- baddeleyite (zirconia), Ti-for-Zr substitution (Ti_Zr), charge -1, spin 1/2, about C1 symmetry, nucleus: Ti with 7 O at 2.03 to 2.34 Å, part of the defect and with the most spin: PBEsol on HSE06 geometries (remark: not checked against measurements) CQ(⁴⁷Ti) 54.2 MHz